DFT results

When Ca5Au4In(101) surface (space group P4/mmm, #123) (thickness t = 10.5 Å) is calculated with PBEsol, the surface formation energy is 0.99 J/m^2.
When the (11-20) surface of IrCo (space group P-6m2) (5.3 Å film) is calculated with SevenNet-0 (machine-learned potential), the surface formation energy is 2.67 J/m^2.
When the (100) surface of Ag8Ge (space group I4/mmm) (8.6 Å film) is calculated with r2SCAN, the surface formation energy is 1.01 J/m^2.
When Ru3Ir2NiAl2(110) surface (space group P4/mmm, #123) (thickness t = 7.7 Å) is calculated with SevenNet-0 (machine-learned potential), the surface formation energy is 2.18 J/m^2.
We ran vdW-DF on Au3InSb2(110) surface (space group I4/mmm, #139) (thickness t = 5.6 Å) (remark: doubtful: it includes the strain energy of another functional's geometry) and found that its surface formation energy is 0.46 J/m^2.
We ran r²SCAN+D3(BJ) on the (11-20) surface of RhPt2Zn (space group R-3m) (9.6 Å film) (remark: doubtful: it includes the strain energy of another functional's geometry) and found that its surface formation energy is 2.46 J/m^2.
When Hf3Al2(100) surface (space group P4_2/mnm, #136) (thickness t = 11.2 Å) is calculated with r²SCAN+SOC (remark: doubtful: it includes the strain energy of another functional's geometry), the surface formation energy is 2.15 J/m^2.
When Au4Ag3Al(110) surface (space group P4/mmm, #123) (thickness t = 10.5 Å) is calculated with PET-OMat-S (machine-learned potential), the surface formation energy is 0.79 J/m^2.